Simulation summary

monoclinic ZrO2, defect pair of the O vacancy and a Ti substitutional on Zr, charge -1, spin 1/2, on the O site with 3 Zr at a mean 2.09 Å, about C1 symmetry, nucleus: Zr with 6 O at 2.04 to 2.29 Å, 3.85 Å from the atom with the most spin by DD-PBE0 on HSE06 geometries (remark: hardly checked against measurements for such a metal; the isotropic part is numerically unsure by about 3 MHz; the isotropic part lacks core polarization) => a_iso(⁹¹Zr) 28.4 MHz